DFT (PBEsol) run on IrSi (iridium monosilicide) (Pnma, orthorhombic), randomly distributed Ir vacancies, 6.0 per 100 lattice sites, or 12% of the Ir sites finished: typical Ir–Ir NN distance = 2.83 Å, typical nearest-neighbor distance from Ir to Si = 2.38 Å, typical Si–Si NN distance = 2.69 Å